Crystal  Space group  Method  Mean density of states in a window of roughly ±0.2 eV centred on E_F [states/eV per atom]
Al₂Hg₂MgBa  No. 164  r2SCAN  0.413